DFT results

Crystal & Space group & Case & Functional & Remark & Result \\
\hline
La₅AgSn₂ & I4/mmm, No. 139 & neutral lanthanum on the silver site, 32-atom cell, chemical potentials of the pure elements & r2SCAN+SOC & doubtful: it includes the strain energy of another functional's geometry & defect formation energy -0.67 eV \\
WMoSSe₃ & P2/m, No. 10 & chlorine replacing selenium (site 3 of 3), 1 out of 12 & r2SCAN+D3(BJ) & - & lattice constant a 5.643 angstrom; b lattice parameter 3.250 angstrom; cell length c 12.91 angstrom; mean dopant-site bond length (CN = 3) 2.494 angstrom; ΔV/V (per-atom volumes) -0.650 % \\
ordered W₀.₆₂₅Mo₀.₃₇₅ & P4/mmm, No. 123 & - & r2SCAN meta-GGA & - & lattice constant a 3.162 angstrom; cell length c 12.65 angstrom; crystal density 15.85 g/cc; mean nearest-neighbour distance 2.737 angstrom; closest atom–atom distance 2.736 angstrom \\
GeSi₂ & Fmmm, No. 69 & neutral silicon vacancy (site 3 of 3), cell size N_atoms = 60 & HSE06 hybrid DFT & - & computed maximum gap around the Fermi energy 0.221 eV; computed HOMO-LUMO gap 0.000 eV \\
SrPdAgSi₂ & I4̄m2, No. 119 & - & PET-OMat-S (machine-learned potential) & - & softest optical mode frequency at q = 0 (negative if unstable) 88.58 cm^-1 \\
MoCoNi₂ & Cmcm, No. 63 & - & MACE-MPA-0 (machine-learned potential) & - & shear modulus (VRH average) 106.8 GPa; Hill-averaged Young's modulus 277.9 GPa; ν_VRH 0.300; aggregate compressional wave velocity VP 6.254 km/s; polycrystalline transverse sound velocity 3.340 km/s; elastic-constant Debye temperature TD 487.9 K \\
Ba2ThS6 & P42/nmc & - & GGA-PBEsol & - & ΔEf -1.73 eV per atom \\
(112̄0) Pb₄SnS₄Te surface & R3m, No. 160 & 6.3 Å slab & PET-OMAD-S (machine-learned potential) & doubtful: the cells may differ in a second way, such as a distortion that only some of them made, so their differences needn't come from the stated change & E_surf 0.53 J/m² \\